Formula	Space group	Case	Theory	Remark	Result
ZnGaInO4	#10	Mn on the Ga site (Mn_Ga), cation-ordered structure, total magnetic moment 4 μB for q = 0 and 5 μB for q = -1	HSE06 + one-dimensional multiphonon theory	such values missed their lab check badly, and real capture can be far faster	electron capture cross-section σn at 300 K via direct multiphonon emission, defect charge q = 0 before capture 2.7e-20 cm²; electron capture cross-section σn at 150 K via direct multiphonon emission, defect charge q = 0 before capture 4.5e-23 cm²; electron capture cross-section σn at 450 K via direct multiphonon emission, defect charge q = 0 before capture 4.7e-19 cm²; direct multiphonon rate coefficient for electron capture at T = 300 K into the defect with initial charge q = 0 6.2e-13 cm³/s; Ea of the electron capture cross section around 300 K, defect initially in charge state 0 0.21 eV
HfO2:Ce (Pca2₁, Ce on 25% of cation sites)	-	fully relaxed, one Hf24Ce8O64 SQS, uniform switching through the tetragonal P4_2/nmc structure	r²SCAN+rVV10	the tetragonal structure is distorted	volume per cation at the transition state 35.04 Å³; theoretical bandgap (at the transition state) 2.30 eV
Ir(acac)(CO)2 on Ir(211)	-	acac: acetylacetonate	rev-vdW-DF2	this method missed its lab check on binding energies	harmonic Gibbs free energy of adsorption at 10 Pa and 200 °C -2.98 eV; harmonic Gibbs free energy of adsorption at 10 Pa and 300 °C -2.69 eV; harmonic Gibbs free energy of adsorption at 10 Pa and 400 °C -2.40 eV
the gas-phase dissociative ionization e⁻ + Mo(CO)3(CNMe) → Mo(CO)3 + CNMe⁺ + 2 e⁻	-	CNMe: methyl isocyanide	ωB97M-V//ωB97X-D3(BJ)	not checked against measurements	thermochemical onset at 0 K 13.09 eV